Computed values

rev-vdW-DF2 gives the band of the O-C stretch of CH3 bonded to O (the lower in wavenumber of 2 such; one mode per cell) at the reacting site after the step Hf-O-H* + Ti(OMe)4 → Hf-O-Ti(OMe)3* + MeOH (earlier: HfCl4 binds at O-H and loses Cl as HCl, then H2O replaces the grafted group's Cl with OH, releasing HCl (three times)) on α-cristobalite SiO2(101) with 4.9 single silanols per nm² (1.6 nm² cell) (remark: not checked against measurements; the product may have lower forms) an out-of-plane IR intensity per cell of 2.4 km/mol. PBEsol predicts that the band of the O-H stretch of weakly hydrogen-bonded OH bonded to Ga (one mode per cell) at the reacting site before the step O-H* + Si(OEt)4 → O-Si(OEt)3* + EtOH on amorphous InGaZnO4 surface model (OH coverage = 6.9 nm⁻²) (1.2 nm² per periodic cell) (remark: not checked against measurements; one small patch, and a learned potential made the glass) has an out-of-plane IR intensity per cell of 0.0 km/mol. PBEsol predicts that the band of the skeletal bend at Si bonded to B and three Si (mixed with the torsion of BH2 bonded to B; motion of the slab's own bonds; one mode per cell) at the reacting site after the step Si-H* + B2H6 → Si-B2H5* + H2 on Si(100)-(2×1), with one H on each dimer atom (1.2 nm² cell) (remark: not checked against measurements; the product may have lower forms; rough, from few k-points) has an absolute IR intensity A per cell (E ∥ surface, both directions summed) of 20 km/mol. rev-vdW-DF2 gives the band of the antisymmetric N-H stretch of weakly hydrogen-bonded NH2 bonded to Hf and Si (the higher in wavenumber of 2 such; one mode per cell) at the reacting site after the step N-H* + N-HfCl3* → (N)2HfCl2* + HCl (earlier: HfCl4 binds at N-H and loses Cl as HCl) on β-Si3N4(0001) surface terminated with 6.0 NH2 and 6.0 NH per nm² (1.5 nm² per periodic cell) (remark: not checked against measurements; the product may have lower forms) an out-of-plane IR intensity per cell of 6.7 km/mol. PBEsol gives the band of the bend of OH bonded to two Al (the 2nd highest in wavenumber of 4 such; 2 modes per cell) at the reacting site before the step Ru(chd)(CO)3 → Ru(chd)(CO)2* + CO (chd = 1,3-cyclohexadiene) on hydroxylated α-Al2O3(0001) surface with 15.3 bridging OH groups per nm² (1.4 nm² per periodic cell) (remark: not checked against measurements; rough, from few k-points) an absolute IR intensity A per cell (E ∥ surface, both directions summed) of 260 km/mol.